First-principles data

Within r²SCAN+U, NiV2O6 in C2/m (at 600 K) is found to have a median speed (heat carriers along the worst direction) of 2.1 km/s and a median lifetime (heat carriers along the worst direction) of 0.78 ps.
Within r²SCAN+rVV10, rhombohedral chromium germanium telluride in R3̄, No. 148 (evaluated at temperature T = 300 K) is found to have a median speed (heat carriers along the best direction) of 1.7 km/s and a median lifetime (heat carriers along the best direction) of 44 ps.
Within r²SCAN+rVV10, trigonal PtSeS in P3m1, No. 156 (evaluated at temperature T = 300 K) is found to have a median speed (heat carriers along the best direction) of 2.4 km/s and a median lifetime (heat carriers along the best direction) of 34 ps.
Within DFT (r2SCAN), orthorhombic BeB₂C₂ in Pmmn, No. 59 (evaluated at temperature T = 300 K) is found to have a median speed (heat carriers along the best direction) of 8.8 km/s and a median lifetime (heat carriers along the best direction) of 17 ps.
Within r²SCAN+U, orthorhombic MnVSbO₆ in Pbcn, No. 60 (evaluated at temperature T = 600 K) is found to have a median speed (heat carriers along the best direction) of 3.0 km/s and a median lifetime (heat carriers along the best direction) of 4.1 ps.
Ca2Al2Se5 in P-3m1 (at 300 K) was studied in r²SCAN+rVV10, where its median speed (heat carriers along the best direction) equals 1.7 km/s and its median lifetime (heat carriers along the best direction) equals 17 ps.
Within DFT (r2SCAN), triclinic CuWO4 in P-1 (at 600 K) is found to have a median speed (heat carriers along the best direction) of 2.1 km/s and a median lifetime (heat carriers along the best direction) of 4.9 ps.
Within r²SCAN+U+rVV10, monoclinic MnPdO₄ in C2/m, No. 12 (evaluated at temperature T = 600 K) is found to have a median speed (heat carriers along the best direction) of 3.8 km/s and a median lifetime (heat carriers along the best direction) of 8.6 ps.
orthorhombic PbBiO₂Cl in Cmcm, No. 63 (evaluated at temperature T = 300 K) was studied in DFT (r2SCAN), where its median speed (heat carriers along the best direction) equals 1.5 km/s and its median lifetime (heat carriers along the best direction) equals 8.1 ps.
orthorhombic TlAgThSe₃ in Cmcm, No. 63 (evaluated at temperature T = 300 K) was studied in r²SCAN+rVV10, where its median speed (heat carriers along the best direction) equals 1.1 km/s and its median lifetime (heat carriers along the best direction) equals 3.0 ps.
Within DFT (r2SCAN), monoclinic SrMo₂O₄(AsO₄)₂ in P2₁/c, No. 14 (evaluated at temperature T = 300 K) is found to have a median speed (heat carriers along the worst direction) of 1.4 km/s and a median lifetime (heat carriers along the worst direction) of 4.2 ps.
BiSc3S6 in P21/m (at 600 K) was studied in DFT (r2SCAN), where its median speed (heat carriers along the best direction) equals 1.6 km/s and its median lifetime (heat carriers along the best direction) equals 1.0 ps.
monoclinic samarium metaborate in C2/c, No. 15 (evaluated at temperature T = 300 K) was studied in DFT (r2SCAN), where its median speed (heat carriers along the best direction) equals 3.0 km/s and its median lifetime (heat carriers along the best direction) equals 1.6 ps.
monoclinic Bi₂AsS₂ in C2/m, No. 12 (evaluated at temperature T = 600 K) was studied in r²SCAN+rVV10, where its median speed (heat carriers along the worst direction) equals 0.99 km/s and its median lifetime (heat carriers along the worst direction) equals 12 ps.
NiSiO3 in C2/c (at 600 K) was studied in r²SCAN+U, where its median speed (heat carriers along the worst direction) equals 2.6 km/s and its median lifetime (heat carriers along the worst direction) equals 2.4 ps.
Sn2SeS3 in Cm (at 600 K) was studied in r²SCAN+rVV10, where its median speed (heat carriers along the worst direction) equals 1.3 km/s and its median lifetime (heat carriers along the worst direction) equals 36 ps.
Within DFT (r2SCAN), monoclinic PbCuP₂O₇ in P2₁/c, No. 14 (evaluated at temperature T = 300 K) is found to have a median speed (heat carriers along the worst direction) of 1.1 km/s and a median lifetime (heat carriers along the worst direction) of 9.6 ps.
orthorhombic AsPO₅ in P2₁2₁2₁, No. 19 (evaluated at temperature T = 600 K) was studied in DFT (r2SCAN), where its median speed (heat carriers along the worst direction) equals 2.5 km/s and its median lifetime (heat carriers along the worst direction) equals 3.0 ps.
Within r²SCAN+rVV10, Ca2P2Se6 in R-3 (at 300 K) is found to have a median speed (heat carriers along the worst direction) of 1.2 km/s and a median lifetime (heat carriers along the worst direction) of 33 ps.
rhombohedral cadmium phosphorus triselenide in R3̄, No. 148 (evaluated at temperature T = 300 K) was studied in r²SCAN+rVV10, where its median speed (heat carriers along the worst direction) equals 1.3 km/s and its median lifetime (heat carriers along the worst direction) equals 46 ps.
GeSe2 in Fdd2 (at 300 K) was studied in r²SCAN+rVV10, where its median speed (heat carriers along the best direction) equals 0.95 km/s and its median lifetime (heat carriers along the best direction) equals 4.0 ps.
Within r²SCAN+rVV10, monoclinic LaInS₃ in P2₁/m, No. 11 (evaluated at temperature T = 300 K) is found to have a median speed (heat carriers along the worst direction) of 1.1 km/s and a median lifetime (heat carriers along the worst direction) of 13 ps.
Within DFT (r2SCAN), orthorhombic Pr₂TiO₅ in Pnma, No. 62 (evaluated at temperature T = 300 K) is found to have a median speed (heat carriers along the best direction) of 2.6 km/s and a median lifetime (heat carriers along the best direction) of 9.7 ps.
Within DFT (r2SCAN), monoclinic sodium aluminum molybdate in C2/c, No. 15 (evaluated at temperature T = 300 K) is found to have a median speed (heat carriers along the worst direction) of 1.4 km/s and a median lifetime (heat carriers along the worst direction) of 3.0 ps.